Simulation summary

SnSi5N8 (space group Pm), B substituting for Si (site 5 of 5), 1 in 10; LMBJ; calculated maximum gap around the Fermi energy: 2.000 eV; calculated HOMO-LUMO energy gap ΔEHL: 1.443 eV
PbMnTeO6 (space group P312), (11-20) facet, 10.2 Å slab; r²SCAN (remark: not the ground state); electron affinity χ: 5.24 eV
TiCu2Rb2Te4 (space group C222), Zn at the Cu position (site 2 of 2), 1/8 substitution; r²SCAN; ΔE_sub: 0.33 eV
MgFe6Ge6 (space group P6/mmm), (10-11) surface, 7.5 Å film; r²SCAN; D(E) averaged from about 0.2 eV below to about 0.2 eV above EF: 0.513 states/eV per atom; degree of spin polarisation around EF: -22.87 %; highest spin moment of any atom: 2.781 μ_B